Crystal & System & Functional & Remark & ΔE$_B$(O 1s) with respect to the pristine-film O average [eV] \\
\hline
amorphous InGaZnO$_4$ & O atom (neighbours Ga at 1.86 Å (which has 3 O), In at 2.10 Å (6 O), In at 2.25 Å (6 O); 2.81 Å from the defect) at interstitial H (charge -1; as H on metal; nearest metals Ga at 1.6 Å, Zn at 2.9 Å, Ga at 3.2 Å, In at 3.2 Å and Ga at 3.3 Å) & HSE06 ΔSCF on r2SCAN geometries & not checked against measurements; a learned potential made the glass; usually not the lowest form at this charge; without the cell's charged background, about 0.2 eV higher per unit of positive charge & -0.64 \\